Simulation summary

formula	theory	result
N on S's site in free-standing monolayer GaS	r²SCAN+rVV10	stable defect charge q (EF = midgap) -1 e
Ni on N's site in free-standing monolayer h-BN	dielectric-dependent range-separated hybrid r²SCAN	stable defect charge q (EF = midgap) 0.00 e; most positive stable charge state 1 e; minimum stable defect charge q_min -1 e